First-principles data

- Ba7CaIr2O12 [R32], (11-20) surface, ending in 2 Ba over 2 O, from the bulk band edges: r²SCAN (remark: The ionisation energy lies outside the usual range, so it may be wrong) ionization potential 2.10 eV
- YIn₃S₆ (yttrium indium sulfide) [#11], Mg-for-In substitution, site 2e at 0.6 0.25 0.17: r2SCAN with HSE06 band edges transition level above valence band (+1/0) 0.14 eV, transition level below conduction band (+1/0) 1.83 eV, transition level above valence band (0/-1) 0.30 eV, transition level below conduction band (0/-1) 1.68 eV
- C₁₂H₁₂Br₃N₂Sb (001) [#2], top layer Br, then HBr, from the bulk band edges: HSE06 ionization potential 6.17 eV
- intermetallic PdAuIn₂ (101̄0) [#164], top layer In, then PdAu: r²SCAN outer atoms move out from slab middle (In) -0.24 Å
- AlTaO4 [C2/m], Co on Ta's site: r2SCAN with HSE06 band edges transition level above valence band (+2/+1) 0.54 eV, transition level below conduction band (+2/+1) 5.21 eV, transition level above valence band (+1/0) 1.21 eV, transition level below conduction band (+1/0) 4.54 eV, transition level above valence band (0/-1) 1.66 eV, transition level below conduction band (0/-1) 4.08 eV
- β-Ge₃N₄ [#176], C-for-N substitution, site 6h at 0.33 0.3 0.25: r2SCAN with HSE06 band edges zero phonon line (hole capture at charge -1) 1.89 eV, relaxation energy (hole capture at charge -1) 0.65 eV, mean phonon energy (hole capture at charge -1) 62 meV, lower bound on the Huang Rhys factor (hole capture at charge -1) 10.5, classical barrier to nonradiative capture (hole capture at charge -1) 0.60 eV, emission peak if radiative (hole capture at charge -1) 1.24 eV
- Mg₂TiRh₅B₂ (magnesium titanium rhodium boride) [#127], (210) facet, top layer Rh₂B₂, then Rh: r²SCAN work function 4.79 eV
- hexagonal Ga₂S₃ [#169], Ni-for-Ga substitution, site 6a at 0.02 0.36 0.66: r2SCAN with HSE06 band edges unpaired electrons (charge +1) 2, unpaired electrons (charge 0) 3, unpaired electrons (charge -1) 2, unpaired electrons (charge -2) 1
- betaII-Li₂O₄SiZn (120), top layer Li, then O, Zn, a half-occupied layer of O and LiO, from the bulk band edges: r²SCAN electron affinity 1.63 eV
- SrCa3Cu [P21/m], (001) surface, ending in Sr over Ca: r²SCAN tensile surface stress averaged over directions 0.0 N/m
- intermetallic NiGa₅ (001) [#140], top layer Ga, then 2 Ga and, on the other side, top layer 2 Ga, then Ni: r²SCAN mean surface energy 0.90 J/m², mean tensile surface stress averaged over directions 1.5 N/m
- Ba₀.₅₀₉Pb₀.₄₉₁S [#225], random mixed crystal: r2SCAN+rVV10 formation energy -1.56 eV/atom